Simulation summary

According to DFT-HSE06, coesite (silica) in C2/c, #15 has a theoretical energy gap of 7.71 eV. In experiments on SiO2 (phase not stated), the band gap is 9.0 eV (indirect).
According to DFT-r2SCAN, Mo4Sm2BaO16 in C2/c, #15 (remark: 4f levels left out) has a theoretical energy gap of 3.74 eV.
According to DFT-HSE06, TiUNa2O6 in P2_1/c, #14 has a theoretical energy gap of 3.69 eV.
At the DFT-HSE06 level, rock-salt scandium antimonide in Fm-3m, #225 shows a theoretical energy gap of 0.00 eV.